the reaction CH3CH(CH3)OH* → CH3C(CH3)OH* + H* on Ru(0001) precovered with 1.9 chd per nm², 1.59 nm² cell, chd: 1,3-cyclohexadiene
functional: harmonic transition-state theory on r2SCAN+rVV10//rev-vdW-DF2
remark: the same calculation in rev-vdW-DF2 missed its lab check on clean surfaces' barriers; any barrier to entering the layer is left out; may be too fast, as any rise to the separated fragments isn't counted
log10 of the probability of reaction per impinging gas molecule at 300 °C, provided the layer does not block it: -3.1

bare Rh(111) facet, reaction CCTBA → CO* + C11H10Co2O5* (dissociative adsorption), A = 0.99 nm² per surface cell
functional: transition-state theory on r2SCAN+rVV10
remark: this method missed its lab check on barriers; r2SCAN+rVV10's magnetism here may be an artefact
log10 k (s⁻¹) for barrier crossing from the adsorbed state, 100 °C: 11.8
log10 k (s⁻¹) for barrier crossing from the adsorbed state, 200 °C: 12.1

alpha-NbO2 in I41/a, P on O's site, on the 16f site with 3 Nb neighbours at a mean 2.04 Å, with the pure elements as reservoirs
functional: rev-vdW-DF2 with HSE06 band edges
remark: a lower state may be missing; not checked against measurements
defect formation energy E^f for a mid-gap Fermi level: 5.84 eV
energetically most favorable charge state, Fermi level halfway between VBM and CBM: 1 e

inward diffusion of O at the Si-terminated C49-TiSi2(021) surface, axes a < c < b, 1.2 O atoms/nm², from its most stable site on the surface to that up to 2.37 Å deep
functional: rev-vdW-DF2 + harmonic transition-state theory
remark: not checked against measurements; the real surface would probably be partly covered by its own adatoms; the saddle leads to a state with a displaced host atom
log₁₀(k/s⁻¹) at 200 °C: -15.8
log₁₀(k/s⁻¹) at 300 °C: -10.8
log₁₀(k/s⁻¹) at 400 °C: -7.3

free-standing (101) slab of polar orthorhombic (Pca21) Hf0.5Zr0.5O2 with 8 cation layers, polar c axis, alternating Hf and Zr planes, 1 O adsorbed as peroxide on each surface per 37 Å² cell
functional: LDA on r2SCAN+rVV10 geometries
remark: not checked against measurements; includes the effect of the field from its faces' net charge; the bare film is only metastable; it may have no barrier to the lower form; only metastable
ΔE per O added as peroxide (from bare film + O2, ΔE < 0 favourable): -0.813 eV

non-crystalline In-Ga oxide of metal composition In:Ga = 1:5, Ga atom (with a share of the trapped electrons; neighbours O at 1.89, 1.94 and 1.96 Å; nearest metal Ga at 2.55 Å; 1.41 Å from the defect) at an O vacancy (charge 0; the missing O was bonded to 3 Ga; nearest metals Ga at 1.4 Å, Ga at 1.7 Å, Ga at 2.8 Å, Ga at 3.1 Å and Ga at 3.3 Å)
functional: r2SCAN ΔSCF
remark: not checked against measurements; a learned potential made the glass; includes a lasting rearrangement of the glass
core-electron binding energy shift ΔCEBE of Ga 2p from the Ga mean in the defect-free film: -0.91 eV

theta-alumina, complex formed by a Mg substitutional on Al and a missing O atom (Mg_Al–V_O), charge 0, spin 1/2, on the O site with 3 Al at a mean 1.83 Å and the Al site with 6 O at a mean 1.93 Å, about C1 symmetry, nucleus: O with 4 Al at 1.78 to 1.99 Å, 1.78 Å from the atom with the most spin
functional: PBEsol on HSE06 geometries
remark: this charge is never the stable one
isotropic part of the ¹⁷O hyperfine tensor: -17.9 MHz
anisotropic ¹⁷O hyperfine coupling constant b (A∥ = a + 2b): -3.37 MHz
e²qQ/h for ¹⁷O: -1.06 MHz
Voronoi spin population of the atom: 0.020 electrons

hydroxylated β-Ga2O3(010) (5.8 terminal + 5.8 bridging OH per nm²) with adsorbed SiF4, not dissociated, surface concentration 0.73E14 cm-2
functional: r2SCAN+rVV10
remark: a bond of the surface opens
shortest F(adsorbate)-Ga(surface) bond length: 2.04 Å
shortest Si(adsorbate)-O(surface) bond length: 1.76 Å
shortest H-bond distance r(H···F), surface O-H donor: 1.67 Å
maximum change in Si–F bond length upon adsorption: 0.180 Å

CH3CH on Ir(100)
functional: optB88-vdW//rev-vdW-DF2
remark: the same calculation in rev-vdW-DF2 missed its lab check
energy of formation from CH4(g) and H2(g): 0.79 eV

non-crystalline In-Zn oxide of metal composition In:Zn = 1:5, O atom (bonded to 4 Zn; 3.89 Å from the defect) at interstitial H (charge -1; as a hydroxyl; nearest metals Zn at 2.4 Å, Zn at 2.5 Å, Zn at 2.7 Å, Zn at 2.8 Å and In at 2.8 Å)
functional: DFT (r2SCAN)
remark: such values missed their lab check; a learned potential made the glass; it may ionize in a larger cell; metals trap two of the electrons, and in HSE06 such forms are almost never as stable as charge +1; includes a lasting rearrangement of the glass
C_Q (e²qQ/h) of ¹⁷O: 2.80 MHz
electric-field-gradient (EFG) asymmetry η: 0.07

monoclinic HfO2 in P21/c, W on Hf's site next to a vacancy of Hf, net spin 1 μB at charge +1 and 0 μB at charge 0, in a metastable form at charge 0
functional: hybrid DFT (HSE06)
remark: one charge is never the lowest (negative U); the host also self-traps holes; from an extrapolated curve; such barriers missed their lab check, and real ones can be far lower
height of the crossing point above the initial-state minimum in the configuration coordinate diagram, hole capture at q = 0: 0.03 eV

bare tetragonal SrTiO3(001), SrO-ended, ordered monolayer of the thiol C18H38S (R-SH → RS* + H*, R = octadecyl, H* on a surface anion), 4.95 molecules per nm², 3 per cell
functional: rev-vdW-DF2
remark: this kind of calculation missed its lab check; such changes were mostly too negative; protons moved, so the layer isn't quite the equation's product
Φ_coated − Φ_uncoated (step in E_vac at zero band bending): 1.89 eV

AlCl* + H* → Al* + HCl* on Al/Ru-terminated RuAl(110)
functional: optB88-vdW//rev-vdW-DF2
remark: the same calculation in rev-vdW-DF2 missed its lab check; the path's real top is probably higher; only an estimate, as no saddle converged
activation barrier with respect to the separately adsorbed reactants: 2.35 eV

boron nitride in F-43m, interstitial W (W_i), neutral charge state
functional: hybrid DFT (HSE06)
remark: from a small supercell, whose images affect the defect strongly
d(W–N) to the closest N atom: 2.04 Å
spring constant for stretching between tungsten and the closest nitrogen atom: 22.6 eV/Å²
interatomic distance r(W–N) to the 2nd through 3rd closest N atoms: 2.04 Å
radial force constant kr between W and each of the 2nd to 3rd closest neighbouring N atoms: 20.5 eV/Å²
interatomic distance r between W and its 4th–6th closest N atoms: 2.06 Å
W–N stretching force constant for the 4th to 6th nearest N atoms: 20.7 eV/Å²

freestanding rutile-type TiO2 (P42/mnm) nanosheet with (110) faces and a thickness of 6 cation layers, (2×1) slab cell, clean, 1 Be-for-Ti substitution and 1 V_O per 38 Å² surface unit cell, dopants in the surface cation plane
functional: one-shot HSE06 on r2SCAN+rVV10 orbitals and geometries
remark: not checked against measurements
solution energy (taking up wurtzite BeO and giving off rutile TiO2): 1.221 eV per Be

gaseous Ni(dmamp), name: (1-dimethylamino-2-methyl-2-propoxo)nickel
functional: binary-encounter-Bethe (BEB) theory on G0W0 levels//ωB97X-D3(BJ)
remark: not checked against measurements
electron-impact ionisation rate coefficient for Maxwellian electrons at kT = 2 eV: 1.2e-15 m³/s
electron-impact ionisation rate coefficient for Maxwellian electrons at kT = 3 eV: 7.2e-15 m³/s
electron-impact ionisation rate coefficient for Maxwellian electrons at kT = 5 eV: 3.9e-14 m³/s
electron-impact ionisation rate coefficient for Maxwellian electrons at kT = 10 eV: 1.9e-13 m³/s